Calculated properties

crystal; space group; case; method; quadrupole coupling constant of ⁶⁷Zn [MHz]; net spin within the atom's Voronoi cell [electrons]
wurtzite zinc monoxide; -; complex of N replacing O and a vacancy on the Zn sublattice, charge +1, spin 1, about C1 symmetry, nucleus: Zn with 3 O at 1.92 to 1.95 Å and 1 N at 2.14 Å, 2.14 Å from the atom with the most spin; r²SCAN on HSE06 geometries; 29.9; 0.058
InGaZnO4; P2/m; Li on Zn's site next to N on O's site, Ga and Zn ordered in rows, charge -1, spin 1/2, on the O site with 2 Ga and 2 Zn at a mean 2.03 Å, about Cs symmetry, nucleus: Zn with 1 N at 1.96 Å and 3 O at 1.98 to 2.05 Å, 1.96 Å from the atom with the most spin; r²SCAN on HSE06 geometries; -15.8; 0.004